Computed values

the appearance of F⁺ from gaseous CH₂FCF₃ under electron impact (co-products: CF₃CH₂ + 2 e⁻) (parent molecule: 1,1,1,2-tetrafluoroethane) was studied in r²SCAN-D4//ωB97X-D3(BJ), where its reaction threshold energy from thermochemistry at 0 K equals 22.04 eV.

Within ωB97X-D3(BJ), gaseous RuOF⁻ (quintet, anion of: fluorooxoruthenium) (remark: a ground state's spin is unsure) is found to have a stockholder (Hirshfeld) charge on Ru of 0.13 e, a stockholder (Hirshfeld) charge on O of -0.61 e, a stockholder (Hirshfeld) charge on F of -0.51 e, a net Hirshfeld spin population at the Ru site of 3.31, a net Hirshfeld spin population at the O site of 0.59 and a net Hirshfeld spin population at the F site of 0.10.

The reaction O-H* + Ir(acac)3 → O-Ir(acac)2* + Hacac (Ir(acac)3 = tris(acetylacetonato)iridium) at a full inhibitor layer of (dimethylamino)trimethylsilane (bound by SiMe3(NMe2) + H* → SiC3H9* + C2H7N; 2.8 per nm²), less one molecule per cell, on a-SiO₂ slab with 4.1 surface OH per nm² (1.45 nm² cell) was studied in rev-vdW-DF2//r²SCAN+rVV10 (remark: not checked against measurements; one patch of a glass that a learned potential made; the slab has a lower form), where its energy change of reaction from isolated reactants to adsorbed products equals 0.68 eV and its ΔE_rxn (separated reactants → separated products) equals 1.45 eV.

the gas-phase dissociative electron attachment e⁻ + ZnEt(OiPr) → Zn(OiPr)⁻ + C2H5 was studied in ωB97M-V//ωB97X-D3(BJ) (remark: not checked against measurements), where its reaction threshold energy from thermochemistry at 0 K equals 1.23 eV.

Within r²SCAN+rVV10, a vacuum-separated HfO₂ (010) slab containing 6 cation planes and constructed from the non-centrosymmetric orthorhombic structure (space group Pca2_1) (polar axis c, with 1 × (O replaced by 2 F) on each face per 26 Å² cell) (remark: not checked against measurements) is found to have an average bond distance in metal layer 1 counting inward from the surface (mean of top and bottom) of 2.072 Å, an average bond distance in metal layer 2 counting inward from the surface (mean of top and bottom) of 2.130 Å and an average bond distance in metal layer 3 counting inward from the surface (mean of top and bottom) of 2.134 Å.

a threefold-coordinated As with a dangling bond, bonded to one As, one Ga and one In, near the interface of Al₂O₃ on the As-terminated In₀.₅Ga₀.₅As(001) surface (0.9 Å into the In0.5Ga0.5As from interface 1, the upper As-terminated (001) face of In0.5Ga0.5As against Al2O3) was studied in HSE06 (remark: one site in one model; the carrier is trapped on other atoms nearby; this method failed its lab check on Si and SiC), where its 0/-1 CTL relative to the In₀.₅Ga₀.₅As VBM equals 0.14 eV.

the reaction CHCHO* → C2H2* + O* on Ir(111) was studied in rev-vdW-DF2 (remark: not checked against measurements), where its ΔrE for separately adsorbed species equals -0.07 eV.

Within PBEsol + dilute-defect thermodynamics, interstitial Al in Al₃Zr [I4/mmm, #139] (Al-Al dumbbell on Al's site, oriented about ⟨001⟩, D023 structure) (remark: not checked against measurements) is found to have an effective formation energy at 300 °C in the stoichiometric crystal of 2.36 eV, an effective defect formation energy E_f,eff from the local Arrhenius slope of concentration at 300 °C, off-stoichiometric with 0.2 at.% excess Al of 1.89 eV and an effective defect formation energy E_f,eff from the local Arrhenius slope of concentration at 300 °C, off-stoichiometric with 0.2 at.% excess Zr of 2.76 eV.

Within rev-vdW-DF2, Al(C2H5)Cp adsorbed on Al/Ni-terminated NiAl(110) is found to have a closest Al(ads)–Ni(surf) contact of 2.43 Å, a shortest Al_ads–Al_surf distance of 2.82 Å, a d_max(Al-C) within the adsorbate of 2.13 Å and a longest C–C bond in the adsorbed species of 1.53 Å.

A free-standing (112) slab, 1.12 nm thick, of TaAs [I4₁md, #109] (10 atomic layers, unlike faces with the top one Ta-terminated) was studied in r2SCAN (remark: magnetic here, unlike the bulk, perhaps spuriously), where its relaxed interlayer spacing d_1,2 (layers numbered from the top, negative as they have exchanged places) equals -0.158 Å, its optimized spacing between layers 2 and 3, counted from the top surface equals 2.071 Å and its optimized spacing between layers 3 and 4, counted from the top surface equals 0.545 Å.

Within RPBE, the vacancy-mediated Si self-diffusion jump in NiSi [Pnma, #62] (2.64 Å jump with fractional vector -0.36, -0.5, -0.17) (remark: not checked against measurements) is found to have a saddle-point energy relative to the initial state of 0.90 eV.

SiH₂F₂(a) → SiH₂F(a) + F(a) on the Si-terminated (101̄2) face of NbSi₂ was studied in harmonic transition-state theory on r²SCAN+rVV10//rev-vdW-DF2 (remark: the same calculation in rev-vdW-DF2 missed its lab check on barriers), where its log10(kf/s⁻¹) at 200 °C equals 6.5, its log10(kf/s⁻¹) at 300 °C equals 7.6, its log10(kf/s⁻¹) at 400 °C equals 8.4, its 300 °C reverse rate constant per site at unit coverages, log10(k/s⁻¹) equals 7.7 and its log10 of the reactive uptake coefficient per gas-surface collision at T = 300 °C equals -1.3.